| crystal | space group | system | theory | remark | result |
|---|---|---|---|---|---|
| Ge2Bi2Se5 | - | sheet, +1% biaxial strain in its plane | TPSS | - | electron effective mass 0.12 m_e |
| cesium hydride (CsH) | Pm-3m | - | PBEsol | without LO-TO splitting | highest zone-center phonon 364 cm-1 |
| Sr2LaNbO6 | C2/m | - | PBEsol | - | formation energy -3.1 eV/atom |
| PdNi2AsTe | P2_1/m | - | HSE06 | - | density of states within about 0.2 eV of the Fermi level 0.351 states/eV per atom |